{"formula": "HMoNbO6", "sg": "P21", "xc": "r2SCAN, static, by perturbation theory", "static Kurtz–Perry coefficient dKP [pm/V]": 8.30, "maximum static nonlinear optical coefficient d over all directions for parallel polarisations [pm/V]": 13.19}
{"formula": "BeO4Rb2Ti", "sg": "Cc", "xc": "r2SCAN, static, by perturbation theory", "static Kurtz–Perry coefficient dKP [pm/V]": 3.69, "maximum static nonlinear optical coefficient d over all directions for parallel polarisations [pm/V]": 5.27}
{"formula": "FNbO3Sn", "sg": "Cc", "xc": "r2SCAN, static, by perturbation theory", "static Kurtz–Perry coefficient dKP [pm/V]": 9.63, "maximum static SHG coefficient for parallel polarizations [pm/V]": 18.77}
{"formula": "AsF5Tl2", "sg": "Fmm2", "xc": "r2SCAN, static, by perturbation theory", "static Kurtz–Perry coefficient dKP [pm/V]": 2.05, "maximum static SHG coefficient for parallel polarizations [pm/V]": 3.38}
{"formula": "LiNbO3-type O3TiZn", "sg": "R3c", "xc": "r2SCAN, static, by perturbation theory", "static Kurtz–Perry coefficient dKP [pm/V]": 10.91, "maximum static nonlinear optical coefficient d over all directions for parallel polarisations [pm/V]": 25.50}
{"formula": "γ-Li3PS4", "xc": "r2SCAN, static, by perturbation theory", "static Kurtz–Perry coefficient dKP [pm/V]": 3.95, "maximum static nonlinear optical coefficient d over all directions for parallel polarisations [pm/V]": 5.84}
{"formula": "AsHO4Zn2", "sg": "P1", "xc": "r2SCAN, static, by perturbation theory", "static Kurtz–Perry coefficient dKP [pm/V]": 1.03, "maximum static nonlinear optical coefficient d over all directions for parallel polarisations [pm/V]": 1.92}
{"formula": "O7SiTiY2", "sg": "Cm", "xc": "r2SCAN, static, by perturbation theory", "static Kurtz–Perry coefficient dKP [pm/V]": 2.54, "maximum static nonlinear optical coefficient d over all directions for parallel polarisations [pm/V]": 3.85}
{"formula": "CO3Pb", "sg": "R3m", "xc": "r2SCAN, static, by perturbation theory", "static Kurtz–Perry coefficient dKP [pm/V]": 5.57, "maximum static nonlinear optical coefficient d over all directions for parallel polarisations [pm/V]": 8.12}
{"formula": "AsCdLiS3", "sg": "Cc", "xc": "r2SCAN, static, by perturbation theory", "static Kurtz–Perry coefficient dKP [pm/V]": 13.77, "maximum static SHG coefficient for parallel polarizations [pm/V]": 26.51}
{"formula": "hexagonal F6GeRb2", "sg": "P63mc", "xc": "r2SCAN, static, by perturbation theory", "static Kurtz–Perry coefficient dKP [pm/V]": 0.06, "maximum static nonlinear optical coefficient d over all directions for parallel polarisations [pm/V]": 0.07}
{"formula": "LiAl(SeO3)2", "sg": "P3", "xc": "r2SCAN, static, by perturbation theory", "static Kurtz–Perry coefficient dKP [pm/V]": 1.34, "maximum static nonlinear optical coefficient d over all directions for parallel polarisations [pm/V]": 1.75}